{"formula": "Cu self-diffusion along the Σ3 (112)[1-10] symmetric tilt grain boundary in fcc Cu", "xc": "RPBE", "remark": "the same calculation in r2SCAN missed its lab check", "activation energy for diffusion along [1-10] (including any defect formation energy) [eV]": 0.99, "activation energy for diffusion along [11-1] (including any defect formation energy) [eV]": 1.24, "activation energy difference relative to bulk diffusion, along the easiest direction [eV]": -0.70}
{"formula": "diffusion of boron along the Σ3 (111)[1-10] symmetrical tilt grain boundary in body-centered cubic molybdenum", "xc": "GGA-PBEsol", "remark": "the same calculation in r2SCAN missed its lab check", "activation energy for diffusion along [1-10] (including any defect formation energy) [eV]": 1.98, "activation energy for diffusion along [11-2] (including any defect formation energy) [eV]": 2.02, "activation energy difference relative to bulk diffusion, along the easiest direction [eV]": 0.75, "activation energy of the triple product sδD_gb minus that of bulk diffusion (easiest direction) [eV]": -2.04}
{"formula": "self-diffusion of Ru along the hcp-Ru (10-11)/[1-210] symmetric tilt GB", "xc": "GGA-PBEsol", "remark": "the same calculation in r2SCAN missed its lab check", "activation energy for diffusion along [1-210] (including any defect formation energy) [eV]": 3.69, "activation energy for diffusion along [10-1-2] (including any defect formation energy) [eV]": 4.63}
{"formula": "F diffusion in the fcc Al matrix, away from grain boundaries", "xc": "GGA-PBEsol", "remark": "the same calculation in r2SCAN missed its lab check", "overall diffusion activation energy (migration plus any defect formation) [eV]": 0.64}
{"formula": "GB self-diffusion in fcc-Rh along the Σ9(221)[1-10] STGB", "xc": "GGA-PBEsol", "remark": "the same calculation in r2SCAN missed its lab check", "activation energy for diffusion along [1-10] (including any defect formation energy) [eV]": 2.35, "activation energy for diffusion along [11-4] (including any defect formation energy) [eV]": 2.35, "activation energy difference relative to bulk diffusion, along the easiest direction [eV]": -1.72}